Computed values

amorphous As39Sb24Se37 | r2SCAN+rVV10 (remark: a learned potential made the glass) | harmonic heat capacity at 100 K 0.207 J/(g K) | harmonic heat capacity at 150 K 0.243 J/(g K) | harmonic heat capacity at 200 K 0.259 J/(g K) | harmonic heat capacity at 250 K 0.268 J/(g K) | harmonic heat capacity at 300 K 0.273 J/(g K) | harmonic heat capacity at 400 K 0.278 J/(g K)
glassy Sn16.1In9.4Zr9.4O65.1 | r2SCAN+rVV10 (remark: a learned potential made the glass) | harmonic heat capacity at 500 K 0.458 J/(g K) | harmonic heat capacity at 600 K 0.473 J/(g K)
melt-quenched amorphous Zr7Cu3 | r2SCAN (remark: a learned potential made the glass) | harmonic heat capacity at 100 K 0.218 J/(g K) | harmonic heat capacity at 150 K 0.258 J/(g K) | harmonic heat capacity at 200 K 0.275 J/(g K) | harmonic heat capacity at 250 K 0.284 J/(g K) | harmonic heat capacity at 300 K 0.289 J/(g K) | harmonic heat capacity at 400 K 0.294 J/(g K)
amorphous Na34Al31Si20Mg15 oxide | r2SCAN+rVV10 (remark: a learned potential made the glass) | harmonic heat capacity at 500 K 1.04 J/(g K) | harmonic heat capacity at 600 K 1.09 J/(g K)
glassy Sn25.9Zn8Ga2.6O63.6 | r2SCAN+rVV10 (remark: a learned potential made the glass) | harmonic heat capacity at 100 K 0.169 J/(g K) | harmonic heat capacity at 150 K 0.250 J/(g K) | harmonic heat capacity at 200 K 0.313 J/(g K) | harmonic heat capacity at 250 K 0.360 J/(g K) | harmonic heat capacity at 300 K 0.395 J/(g K) | harmonic heat capacity at 400 K 0.440 J/(g K)
melt-quenched amorphous cobalt-iron-niobium-phosphorus (37 at.% Co, 30 at.% Fe, 11 at.% Nb and 22 at.% P) | r2SCAN (remark: a learned potential made the glass) | harmonic heat capacity at 100 K 0.232 J/(g K) | harmonic heat capacity at 150 K 0.316 J/(g K) | harmonic heat capacity at 200 K 0.362 J/(g K) | harmonic heat capacity at 250 K 0.389 J/(g K) | harmonic heat capacity at 300 K 0.405 J/(g K) | harmonic heat capacity at 400 K 0.423 J/(g K)
glassy arsenic-antimony-sulfur (19 at.% As, 50 at.% Sb and 31 at.% S) | r2SCAN+rVV10 (remark: a learned potential made the glass) | harmonic heat capacity at 500 K 0.287 J/(g K) | harmonic heat capacity at 600 K 0.289 J/(g K)
glassy Hf23.9Ta5.8Ge2.6O67.6 | r2SCAN+rVV10 (remark: a learned potential made the glass) | harmonic heat capacity at 100 K 0.121 J/(g K) | harmonic heat capacity at 150 K 0.178 J/(g K) | harmonic heat capacity at 200 K 0.223 J/(g K) | harmonic heat capacity at 250 K 0.257 J/(g K) | harmonic heat capacity at 300 K 0.283 J/(g K) | harmonic heat capacity at 400 K 0.316 J/(g K)